compound  case  functional  remark  result
SiOₓ glass (x = 1.75, simulated as Si40O70)  reaction Si-Si + HBr → Si-Br + H-Si of one molecule with one Si-Si bond, at one 2.32 Å Si–Si bond selected for a low-lying TS, attacked centre linked to 3 O and 1 Si, leaving centre to 3 O and 1 Si with its back bonds at 104°, 114° and 115° to that bond  r²SCAN+rVV10  the glass is a bond-switching model; other bonds change too  ZPE correction to the barrier measured from the separated reactants (free gas and empty glass) 0.02 eV; zero-point energy correction to the reaction energy (relative to the free gas and the empty glass) 0.10 eV
clean InAs(001) with the β2(2×4) reconstruction  reaction Sb(CH3)3(g) → Sb(CH3)2* + CH3* (dissociative adsorption) at the two atoms of one dimer (bare As and bare As), top-layer dimer, 2.96 nm² cell  r²SCAN+rVV10  the saddle covers only part of the step  zero-point energy correction to the transition-state energy relative to the separated reactants -0.01 eV
sp²-bonded a-BN  reaction B-N + H2S → B-SH + H-N of one molecule with one B-N bond, a single typical 1.42 Å bond between the attacked B (bound to 3 N) and the leaving N (bound to 3 B, angles to the bond 102° and 115°)  r²SCAN+rVV10  the glass is a bond-switching model; the attacked bond doesn't fully break  ZPE correction to the barrier measured from the separated reactants (free gas and empty glass) 0.02 eV; zero-point energy correction to the reaction energy (relative to the free gas and the empty glass) 0.20 eV